Relaxed structures from a DFT study of SiH2CH3 adsorbed on Co/Si-terminated CoSi(100) precovered with 1.3 iPr-amd per nm²

They can include metastable forms and reference structures, such as a clean host or a free molecule. Learned potentials proposed many of the starting structures, and made any amorphous part.

A slab (C17Co64H39N4Si65), relaxed in rev-vdW-DF2 with the first 64 atoms held:
189
Lattice="12.4992 0 0 0 12.4992 0 0 0 25" pbc="T T F"
Co 0 2.219 6
Co 6.25 2.219 6
Co 3.125 5.344 6
Co 9.374 5.344 6
Co 0 8.469 6
Co 6.25 8.469 6
Co 3.125 11.594 6
Co 9.374 11.594 6
Si 0.983 0 6.055
Si 7.232 0 6.055
Si 4.107 3.125 6.055
Si 10.357 3.125 6.055
Si 0.983 6.25 6.055
Si 7.232 6.25 6.055
Si 4.107 9.374 6.055
Si 10.357 9.374 6.055
Si 4.687 0.58 6.874
Si 10.937 0.58 6.874
Co 2.468 1.562 6.929
Co 8.718 1.562 6.929
Si 1.562 3.704 6.874
Si 7.812 3.704 6.874
Co 5.593 4.687 6.929
Co 11.842 4.687 6.929
Si 4.687 6.829 6.874
Si 10.937 6.829 6.874
Co 2.468 7.812 6.929
Co 8.718 7.812 6.929
Si 1.562 9.954 6.874
Si 7.812 9.954 6.874
Co 5.593 10.937 6.929
Co 11.842 10.937 6.929
Co 4.687 2.468 8.21
Co 10.937 2.468 8.21
Co 1.562 5.593 8.21
Co 7.812 5.593 8.21
Co 4.687 8.718 8.21
Co 10.937 8.718 8.21
Co 1.562 11.842 8.21
Co 7.812 11.842 8.21
Si 0.58 1.562 8.264
Si 6.829 1.562 8.264
Si 3.704 4.687 8.264
Si 9.954 4.687 8.264
Si 0.58 7.812 8.264
Si 6.829 7.812 8.264
Si 3.704 10.937 8.264
Si 9.954 10.937 8.264
Co 5.344 0 9.139
Co 11.594 0 9.139
Si 3.125 0.983 9.084
Si 9.374 0.983 9.084
Co 2.219 3.125 9.139
Co 8.469 3.125 9.139
Si 0 4.107 9.084
Si 6.25 4.107 9.084
Co 5.344 6.25 9.139
Co 11.594 6.25 9.139
Si 3.125 7.232 9.084
Si 9.374 7.232 9.084
Co 2.219 9.374 9.139
Co 8.469 9.374 9.139
Si 0 10.357 9.084
Si 6.25 10.357 9.084
Co 6.259 2.221 10.42
Co 12.495 2.208 10.443
Co 3.139 5.347 10.428
Co 9.383 5.332 10.419
Co 0.013 8.464 10.423
Co 6.261 8.467 10.422
Co 3.138 11.598 10.43
Co 9.392 11.602 10.425
Si 0.994 -0.001 10.505
Si 7.229 0.001 10.48
Si 4.107 3.119 10.492
Si 10.357 3.112 10.513
Si 0.993 6.249 10.499
Si 7.229 6.248 10.472
Si 4.105 9.371 10.49
Si 10.358 9.378 10.485
Si 4.71 0.559 11.333
Si 10.951 0.591 11.304
Co 2.5 1.526 11.343
Co 8.727 1.548 11.327
Si 1.574 3.713 11.287
Si 7.825 3.679 11.302
Co 5.59 4.683 11.334
Co 11.863 4.66 11.307
Si 4.708 6.806 11.33
Si 10.94 6.831 11.281
Co 2.494 7.775 11.343
Co 8.733 7.772 11.295
Si 7.823 9.924 11.288
Si 1.569 9.966 11.288
Co 5.587 10.933 11.336
Co 11.859 10.92 11.291
Co 4.724 2.463 12.602
Co 1.642 5.649 12.639
Co 7.833 5.585 12.571
Co 4.706 8.706 12.593
Co 10.975 8.746 12.607
Co 7.837 11.815 12.576
Si 9.945 4.725 12.748
Co 1.634 11.894 12.65
Si 0.61 1.536 12.794
Si 6.839 1.499 12.834
Co 10.999 2.528 12.762
Si 6.837 7.746 12.823
Si 0.593 7.799 12.786
Si 9.982 10.887 12.85
Si 3.74 4.682 12.861
Si 3.738 10.927 12.87
Co 2.21 3.091 13.35
Si 9.424 0.827 13.392
Si 6.337 3.984 13.425
Si 0.119 4.1 13.437
Co 11.574 6.218 13.379
Co 2.193 9.341 13.35
Co 8.447 9.285 13.397
Si 6.325 10.227 13.43
Si 0.084 10.343 13.429
Co 11.564 12.459 13.406
Co 8.508 3.017 13.507
Si 9.459 7.186 13.454
Si 3.305 0.94 13.632
Co 5.394 6.104 13.573
Si 3.301 7.182 13.623
Co 5.389 12.358 13.568
Si 10.243 2.908 14.983
H 1.65 2.239 15.135
H 8.507 3.144 15.075
H 1.678 8.534 15.102
H 7.301 5.687 15.358
H 7.309 11.99 15.359
N 5.361 0.074 15.501
N 3.243 1.003 15.464
N 5.375 6.349 15.496
N 3.26 7.288 15.456
H 10.548 5.324 15.758
H 10.42 1.715 15.89
H 0.699 0.195 16.004
H 0.739 6.487 15.997
C 2.166 8.114 16.026
C 2.143 1.809 16.05
C 4.328 0.572 16.162
H 5.982 3.824 16.25
C 10.7 4.319 16.185
C 6.617 5.9 16.193
C 4.348 6.868 16.154
H 6.025 10.047 16.185
C 6.611 12.142 16.195
H 3.461 9.838 16.346
H 3.431 3.536 16.376
H 7.394 7.912 16.415
H 11.749 4.238 16.509
H 7.245 1.686 16.571
C 1.053 0.964 16.709
C 1.061 7.288 16.682
H 1.736 3.768 16.849
C 2.588 9.358 16.817
H 1.759 10.083 16.789
C 2.568 3.046 16.854
C 6.444 4.565 16.924
H 0.191 7.929 16.893
C 6.484 10.775 16.874
H 0.195 1.6 16.978
C 7.343 6.981 17.001
C 7.288 0.706 17.069
H 10.061 4.205 17.079
H 7.488 10.402 17.132
H 8.352 0.441 17.176
H 7.433 4.178 17.216
H 8.377 6.646 17.177
H 1.397 0.458 17.623
H 1.378 6.825 17.63
C 4.315 0.692 17.667
C 4.344 7.03 17.655
H 5.826 4.625 17.832
H 5.885 10.792 17.798
H 2.81 2.828 17.903
H 4.755 8.01 17.94
H 2.813 9.153 17.873
H 4.75 1.649 17.987
H 6.896 7.203 17.979
H 3.294 0.637 18.054
H 6.867 0.8 18.079
H 4.948 6.262 18.14
H 3.327 6.961 18.05
H 4.894 12.389 18.13

A slab (C17Co64H39N4Si65), relaxed in rev-vdW-DF2 with the first 64 atoms held:
189
Lattice="12.4992 0 0 0 12.4992 0 0 0 25" pbc="T T F"
Co 0 2.219 6
Co 6.25 2.219 6
Co 3.125 5.344 6
Co 9.374 5.344 6
Co 0 8.469 6
Co 6.25 8.469 6
Co 3.125 11.594 6
Co 9.374 11.594 6
Si 0.983 0 6.055
Si 7.232 0 6.055
Si 4.107 3.125 6.055
Si 10.357 3.125 6.055
Si 0.983 6.25 6.055
Si 7.232 6.25 6.055
Si 4.107 9.374 6.055
Si 10.357 9.374 6.055
Si 4.687 0.58 6.874
Si 10.937 0.58 6.874
Co 2.468 1.562 6.929
Co 8.718 1.562 6.929
Si 1.562 3.704 6.874
Si 7.812 3.704 6.874
Co 5.593 4.687 6.929
Co 11.842 4.687 6.929
Si 4.687 6.829 6.874
Si 10.937 6.829 6.874
Co 2.468 7.812 6.929
Co 8.718 7.812 6.929
Si 1.562 9.954 6.874
Si 7.812 9.954 6.874
Co 5.593 10.937 6.929
Co 11.842 10.937 6.929
Co 4.687 2.468 8.21
Co 10.937 2.468 8.21
Co 1.562 5.593 8.21
Co 7.812 5.593 8.21
Co 4.687 8.718 8.21
Co 10.937 8.718 8.21
Co 1.562 11.842 8.21
Co 7.812 11.842 8.21
Si 0.58 1.562 8.264
Si 6.829 1.562 8.264
Si 3.704 4.687 8.264
Si 9.954 4.687 8.264
Si 0.58 7.812 8.264
Si 6.829 7.812 8.264
Si 3.704 10.937 8.264
Si 9.954 10.937 8.264
Co 5.344 0 9.139
Co 11.594 0 9.139
Si 3.125 0.983 9.084
Si 9.374 0.983 9.084
Co 2.219 3.125 9.139
Co 8.469 3.125 9.139
Si 0 4.107 9.084
Si 6.25 4.107 9.084
Co 5.344 6.25 9.139
Co 11.594 6.25 9.139
Si 3.125 7.232 9.084
Si 9.374 7.232 9.084
Co 2.219 9.374 9.139
Co 8.469 9.374 9.139
Si 0 10.357 9.084
Si 6.25 10.357 9.084
Co 6.257 2.221 10.423
Co 12.496 2.208 10.443
Co 3.14 5.348 10.424
Co 9.384 5.332 10.418
Co 0.016 8.464 10.425
Co 6.259 8.468 10.424
Co 3.14 11.597 10.426
Co 9.391 11.602 10.426
Si 0.992 -0.001 10.5
Si 7.228 0.001 10.483
Si 4.107 3.118 10.498
Si 10.357 3.111 10.513
Si 7.229 6.248 10.472
Si 0.991 6.251 10.496
Si 4.105 9.37 10.496
Si 10.358 9.376 10.485
Si 4.704 0.561 11.336
Si 10.953 0.589 11.304
Co 2.499 1.524 11.334
Co 8.727 1.548 11.328
Si 1.575 3.707 11.283
Si 7.824 3.678 11.305
Co 5.592 4.684 11.335
Co 11.866 4.655 11.312
Si 4.703 6.81 11.332
Si 10.945 6.829 11.279
Co 2.493 7.777 11.339
Co 8.733 7.773 11.293
Si 7.82 9.928 11.29
Si 1.575 9.958 11.29
Co 5.586 10.935 11.338
Co 11.859 10.915 11.29
Co 4.72 2.463 12.614
Co 1.636 5.638 12.62
Co 7.834 5.586 12.571
Co 4.702 8.704 12.607
Co 10.979 8.74 12.604
Co 7.835 11.818 12.581
Co 1.627 11.884 12.629
Si 9.946 4.721 12.743
Si 0.623 1.543 12.81
Si 6.836 1.503 12.829
Co 11.002 2.523 12.755
Si 0.608 7.804 12.812
Si 6.835 7.754 12.808
Si 9.983 10.884 12.85
Si 3.745 4.694 12.854
Si 3.737 10.934 12.863
Co 2.231 3.102 13.343
Si 9.43 0.828 13.395
Si 6.334 3.993 13.436
Si 0.136 4.084 13.448
Co 11.582 6.211 13.372
Si 9.464 7.183 13.445
Co 2.212 9.347 13.366
Co 8.448 9.286 13.395
Si 6.32 10.239 13.44
Si 0.091 10.331 13.424
Co 11.57 12.451 13.397
Co 8.512 3.016 13.509
Si 3.255 0.937 13.637
Co 5.391 6.123 13.565
Si 3.262 7.173 13.637
Co 5.369 12.376 13.57
Si 10.254 2.935 14.978
H 8.512 3.135 15.076
H 1.164 1.361 15.238
H 7.302 5.745 15.327
H 1.143 7.334 15.274
H 7.293 12.135 15.341
N 5.317 0.116 15.493
N 3.113 0.829 15.467
N 5.368 6.382 15.48
N 3.143 7.03 15.471
H 10.432 5.364 15.733
H 2.195 9.535 15.651
H 10.484 1.753 15.892
H 7.455 8.068 15.993
C 1.825 1.193 16.107
C 1.865 7.431 16.105
C 4.25 0.533 16.158
H 2.311 3.304 16.204
C 10.656 4.374 16.164
C 6.659 6.06 16.162
C 4.289 6.755 16.154
H 1.096 11.664 16.206
C 6.602 12.286 16.182
H 6.083 10.177 16.261
H 7.126 1.875 16.482
H 11.713 4.364 16.466
C 1.844 8.909 16.5
H 6.001 4.038 16.586
H 0.815 9.222 16.737
C 1.836 2.538 16.842
C 7.39 7.271 16.751
C 1.154 0.044 16.864
H 1.495 5.445 16.909
C 6.543 10.94 16.91
C 7.238 0.914 17.005
H 0.797 2.849 17.028
H 8.42 6.971 17.006
H 0.125 0.341 17.121
H 8.318 0.713 17.088
H 10.042 4.227 17.071
C 6.571 4.84 17.084
H 7.566 10.606 17.147
C 1.316 6.494 17.186
H 0.227 6.642 17.247
H 7.586 4.457 17.274
H 2.485 9.145 17.363
C 4.282 0.764 17.649
C 4.275 6.856 17.659
H 6.936 7.698 17.657
H 2.356 2.519 17.809
H 1.66 12.248 17.794
H 4.623 1.792 17.855
H 5.973 10.971 17.851
H 6.841 1.015 18.023
H 3.667 7.701 17.993
H 4.966 0.077 18.149
H 3.296 0.644 18.098
H 6.103 5.044 18.056
H 3.849 5.941 18.096
H 5.278 6.984 18.062
H 1.727 6.673 18.188

A slab (C17Co64H39N4Si65), relaxed in rev-vdW-DF2 with the first 64 atoms held:
189
Lattice="12.4992 0 0 0 12.4992 0 0 0 25" pbc="T T F"
Co 0 2.219 6
Co 6.25 2.219 6
Co 3.125 5.344 6
Co 9.374 5.344 6
Co 0 8.469 6
Co 6.25 8.469 6
Co 3.125 11.594 6
Co 9.374 11.594 6
Si 0.983 0 6.055
Si 7.232 0 6.055
Si 4.107 3.125 6.055
Si 10.357 3.125 6.055
Si 0.983 6.25 6.055
Si 7.232 6.25 6.055
Si 4.107 9.374 6.055
Si 10.357 9.374 6.055
Si 4.687 0.58 6.874
Si 10.937 0.58 6.874
Co 2.468 1.562 6.929
Co 8.718 1.562 6.929
Si 1.562 3.704 6.874
Si 7.812 3.704 6.874
Co 5.593 4.687 6.929
Co 11.842 4.687 6.929
Si 4.687 6.829 6.874
Si 10.937 6.829 6.874
Co 2.468 7.812 6.929
Co 8.718 7.812 6.929
Si 1.562 9.954 6.874
Si 7.812 9.954 6.874
Co 5.593 10.937 6.929
Co 11.842 10.937 6.929
Co 4.687 2.468 8.21
Co 10.937 2.468 8.21
Co 1.562 5.593 8.21
Co 7.812 5.593 8.21
Co 4.687 8.718 8.21
Co 10.937 8.718 8.21
Co 1.562 11.842 8.21
Co 7.812 11.842 8.21
Si 0.58 1.562 8.264
Si 6.829 1.562 8.264
Si 3.704 4.687 8.264
Si 9.954 4.687 8.264
Si 0.58 7.812 8.264
Si 6.829 7.812 8.264
Si 3.704 10.937 8.264
Si 9.954 10.937 8.264
Co 5.344 0 9.139
Co 11.594 0 9.139
Si 3.125 0.983 9.084
Si 9.374 0.983 9.084
Co 2.219 3.125 9.139
Co 8.469 3.125 9.139
Si 0 4.107 9.084
Si 6.25 4.107 9.084
Co 5.344 6.25 9.139
Co 11.594 6.25 9.139
Si 3.125 7.232 9.084
Si 9.374 7.232 9.084
Co 2.219 9.374 9.139
Co 8.469 9.374 9.139
Si 0 10.357 9.084
Si 6.25 10.357 9.084
Co 0.015 2.22 10.422
Co 6.257 2.208 10.414
Co 3.133 5.344 10.424
Co 9.39 5.339 10.425
Co 0.014 8.472 10.426
Co 6.268 8.478 10.425
Co 3.131 11.595 10.422
Co 9.373 11.582 10.446
Si 4.103 3.127 10.468
Si 10.366 3.123 10.494
Si 0.979 6.243 10.496
Si 7.234 6.253 10.485
Si 4.105 9.377 10.484
Si 10.365 9.375 10.503
Si 0.982 12.488 10.499
Si 7.234 12.484 10.511
Si 4.695 0.556 11.297
Si 10.953 0.574 11.29
Co 8.742 1.528 11.313
Co 2.464 1.558 11.331
Si 1.576 3.684 11.331
Si 7.822 3.707 11.279
Co 11.866 4.649 11.338
Co 5.61 4.65 11.293
Si 4.698 6.804 11.289
Si 10.947 6.833 11.29
Co 2.464 7.807 11.334
Co 8.734 7.79 11.293
Si 1.58 9.935 11.337
Si 7.827 9.961 11.309
Co 5.604 10.925 11.331
Co 11.875 10.897 11.338
Co 4.702 2.466 12.563
Co 11.007 2.504 12.614
Co 1.576 5.578 12.607
Co 7.853 5.62 12.605
Co 4.718 8.694 12.58
Co 11.002 8.757 12.631
Co 1.596 11.834 12.619
Si 6.813 1.612 12.713
Si 0.616 1.563 12.848
Si 3.708 4.627 12.809
Si 9.979 4.679 12.806
Si 3.718 10.878 12.835
Si 10.002 10.914 12.828
Co 7.879 11.899 12.752
Si 0.615 7.809 12.857
Si 6.858 7.765 12.855
Si 3.206 0.869 13.428
Co 8.457 3.086 13.37
Co 5.324 6.16 13.394
Co 11.587 6.221 13.361
Si 3.2 7.107 13.431
Si 9.469 7.206 13.433
Co 8.447 9.327 13.402
Si 6.307 10.222 13.413
Co 11.609 12.464 13.363
Si 9.51 0.953 13.454
Si 6.34 4.057 13.451
Co 5.38 12.413 13.499
Co 2.258 2.995 13.563
Si 0.13 4.045 13.632
Co 2.26 9.244 13.557
Si 0.144 10.303 13.655
Si 7.136 12.468 14.933
H 5.387 0.158 15.047
H 10.496 4.203 15.23
H 4.158 2.616 15.327
H 4.188 8.906 15.339
H 10.528 10.563 15.31
H 7.458 1.342 15.502
N 2.212 3.217 15.481
N 12.488 3.87 15.46
N 2.214 9.401 15.485
N -0.001 10.074 15.479
H 11.537 6.359 15.78
H 11.666 0.112 15.866
H 4.273 4.915 16.038
C 11.194 4.236 16.085
C 11.248 10.503 16.146
C 3.502 2.897 16.164
C 1.122 3.565 16.151
C 3.495 9.075 16.176
C 1.119 9.707 16.162
H 7.36 10.29 16.223
H 4.203 11.116 16.262
H 2.932 6.984 16.361
C 7.494 11.362 16.427
H 2.89 0.847 16.542
C 11.161 5.686 16.576
H 10.764 2.2 16.698
H 10.8 8.464 16.743
C 11.37 11.932 16.689
C 4.204 4.109 16.785
H 10.123 5.982 16.798
H 8.528 11.534 16.752
C 3.468 7.749 16.946
C 4.109 10.253 16.937
C 3.439 1.653 17.057
C 10.61 3.221 17.073
H 9.523 3.39 17.136
H 5.232 3.82 17.057
H 4.501 7.393 17.086
C 10.626 9.484 17.112
H 9.539 9.639 17.142
H 10.407 12.287 17.087
H 4.464 1.293 17.238
H 5.121 9.969 17.263
H 6.83 11.661 17.254
H 11.768 5.863 17.478
H 12.123 12.032 17.486
C 1.08 3.591 17.659
H 3.722 4.517 17.686
C 1.046 9.583 17.664
H 3.554 10.575 17.829
H 2.998 7.813 17.937
H 0.552 8.635 17.926
H 2.967 1.824 18.033
H 0.681 2.638 18.039
H 0.435 4.394 18.026
H 11.015 3.295 18.09
H 2.072 3.732 18.086
H 2.033 9.578 18.12
H 10.994 9.558 18.143
H 0.469 10.395 18.115

A slab (C17Co64H39N4Si65), relaxed in rev-vdW-DF2 with the first 64 atoms held:
189
Lattice="12.4992 0 0 0 12.4992 0 0 0 25" pbc="T T F"
Co 0 2.219 6
Co 6.25 2.219 6
Co 3.125 5.344 6
Co 9.374 5.344 6
Co 0 8.469 6
Co 6.25 8.469 6
Co 3.125 11.594 6
Co 9.374 11.594 6
Si 0.983 0 6.055
Si 7.232 0 6.055
Si 4.107 3.125 6.055
Si 10.357 3.125 6.055
Si 0.983 6.25 6.055
Si 7.232 6.25 6.055
Si 4.107 9.374 6.055
Si 10.357 9.374 6.055
Si 4.687 0.58 6.874
Si 10.937 0.58 6.874
Co 2.468 1.562 6.929
Co 8.718 1.562 6.929
Si 1.562 3.704 6.874
Si 7.812 3.704 6.874
Co 5.593 4.687 6.929
Co 11.842 4.687 6.929
Si 4.687 6.829 6.874
Si 10.937 6.829 6.874
Co 2.468 7.812 6.929
Co 8.718 7.812 6.929
Si 1.562 9.954 6.874
Si 7.812 9.954 6.874
Co 5.593 10.937 6.929
Co 11.842 10.937 6.929
Co 4.687 2.468 8.21
Co 10.937 2.468 8.21
Co 1.562 5.593 8.21
Co 7.812 5.593 8.21
Co 4.687 8.718 8.21
Co 10.937 8.718 8.21
Co 1.562 11.842 8.21
Co 7.812 11.842 8.21
Si 0.58 1.562 8.264
Si 6.829 1.562 8.264
Si 3.704 4.687 8.264
Si 9.954 4.687 8.264
Si 0.58 7.812 8.264
Si 6.829 7.812 8.264
Si 3.704 10.937 8.264
Si 9.954 10.937 8.264
Co 5.344 0 9.139
Co 11.594 0 9.139
Si 3.125 0.983 9.084
Si 9.374 0.983 9.084
Co 2.219 3.125 9.139
Co 8.469 3.125 9.139
Si 0 4.107 9.084
Si 6.25 4.107 9.084
Co 5.344 6.25 9.139
Co 11.594 6.25 9.139
Si 3.125 7.232 9.084
Si 9.374 7.232 9.084
Co 2.219 9.374 9.139
Co 8.469 9.374 9.139
Si 0 10.357 9.084
Si 6.25 10.357 9.084
Co 0.015 2.221 10.422
Co 6.257 2.208 10.414
Co 3.134 5.344 10.424
Co 9.39 5.34 10.425
Co 0.014 8.472 10.427
Co 6.268 8.478 10.425
Co 3.132 11.595 10.422
Co 9.373 11.583 10.446
Si 4.102 3.127 10.468
Si 10.366 3.123 10.495
Si 0.979 6.243 10.496
Si 7.234 6.253 10.485
Si 4.105 9.377 10.484
Si 10.365 9.375 10.504
Si 0.982 12.488 10.499
Si 7.234 12.484 10.511
Si 4.695 0.556 11.297
Si 10.953 0.575 11.29
Co 8.742 1.529 11.313
Co 2.464 1.558 11.331
Si 1.576 3.683 11.331
Si 7.822 3.708 11.279
Co 11.866 4.65 11.338
Co 5.61 4.65 11.293
Si 4.699 6.804 11.288
Si 10.947 6.834 11.289
Co 2.464 7.807 11.334
Co 8.734 7.79 11.293
Si 1.581 9.935 11.337
Si 7.827 9.962 11.309
Co 5.604 10.925 11.332
Co 11.875 10.898 11.338
Co 4.702 2.466 12.562
Co 11.008 2.506 12.616
Co 1.576 5.577 12.607
Co 7.853 5.62 12.606
Co 4.717 8.694 12.58
Co 11.002 8.758 12.632
Co 1.596 11.834 12.618
Si 6.813 1.612 12.712
Si 0.615 1.563 12.848
Si 3.708 4.626 12.81
Si 9.979 4.68 12.807
Si 3.718 10.877 12.837
Si 10.002 10.915 12.827
Co 7.879 11.9 12.752
Si 0.615 7.809 12.857
Si 6.858 7.765 12.856
Si 3.206 0.869 13.427
Co 8.456 3.087 13.37
Co 5.323 6.16 13.394
Co 11.587 6.222 13.36
Si 3.2 7.106 13.431
Si 9.469 7.207 13.434
Co 8.447 9.327 13.403
Si 6.307 10.222 13.414
Co 11.608 12.466 13.363
Si 9.509 0.954 13.453
Si 6.339 4.057 13.451
Co 5.38 12.413 13.499
Co 2.258 2.994 13.563
Si 0.132 4.045 13.633
Co 2.259 9.243 13.559
Si 0.144 10.304 13.654
Si 7.136 12.471 14.933
H 5.386 0.156 15.047
H 10.507 4.247 15.238
H 4.157 2.605 15.325
H 4.172 8.85 15.345
H 10.53 10.573 15.312
H 7.453 1.345 15.502
N 2.215 3.216 15.481
N 12.494 3.882 15.463
N 2.213 9.401 15.488
N 0.003 10.092 15.48
H 11.666 0.138 15.828
H 11.584 6.392 15.763
H 4.28 4.904 16.044
C 11.209 4.276 16.09
C 11.254 10.531 16.146
C 3.504 2.888 16.163
C 1.128 3.572 16.152
C 3.486 9.045 16.181
C 1.122 9.726 16.164
H 7.385 10.293 16.22
H 4.24 11.071 16.255
H 2.872 6.969 16.376
C 7.498 11.367 16.427
H 2.886 0.837 16.533
C 11.204 5.73 16.568
H 10.747 2.253 16.727
C 11.375 11.969 16.663
C 4.212 4.094 16.787
H 10.173 6.045 16.797
H 10.819 8.501 16.786
H 8.526 11.557 16.764
C 4.14 10.209 16.931
C 3.419 7.727 16.96
C 3.434 1.641 17.053
C 10.61 3.281 17.09
H 5.241 3.8 17.052
H 4.442 7.349 17.116
C 10.639 9.528 17.133
H 10.411 12.329 17.056
H 4.458 1.279 17.238
H 9.527 3.468 17.153
H 9.552 9.677 17.162
H 5.151 9.9 17.236
H 6.821 11.651 17.248
H 11.823 5.905 17.462
H 12.129 12.085 17.456
C 1.089 3.601 17.66
H 3.737 4.499 17.692
C 1.058 9.634 17.669
H 3.612 10.543 17.835
H 2.939 7.811 17.945
H 2.956 1.81 18.027
H 0.671 2.656 18.041
H 0.46 4.416 18.027
H 0.561 8.695 17.958
H 11.019 3.36 18.105
H 2.083 3.723 18.087
H 2.047 9.638 18.119
H 0.486 10.459 18.102
H 11.008 9.626 18.162
